First-principles data

When CaYAl8 in Cmmm (ε = +2.4% along [010], all other strain components zero) is calculated with PW91, the DOS near EF (about ±0.2 eV) is 0.517 states/eV per atom.

We ran r²SCAN on Ag3In3Au2 in Pmm2 (under 4 GPa) and found that its DOS near EF (about ±0.2 eV) is 0.223 states/eV per atom.

We ran GGA-PBE on Fe2Co3Ni3 in Pmmm (ε = +2.4% along [100], all other strain components zero) and found that its DOS near EF (about ±0.2 eV) is 0.864 states/eV per atom, its spin polarization P close to the Fermi level is -64.76 %, its largest single-site spin moment (m_max) is 2.735 μ_B, its elastic strain energy is 4.871 meV/atom and its uniaxial tensile stress (negative in compression) is 5.991 GPa.

We ran GGA-PBE on Ca2LiGe in F-43m and found that its DOS near EF (about ±0.2 eV) is 0.651 states/eV per atom, its elastic stiffness c11 is 25.18 GPa, its elastic stiffness c12 is 25.90 GPa and its elastic stiffness c44 is -3.96 GPa.